Mg5Te4Se [P3m1], Li on Mg's site / r2SCAN+rVV10, against HSE06's band edges / depth of the deepest CTL from the closest band edge: 0.58 eV / acceptor ionization energy: 0.58 eV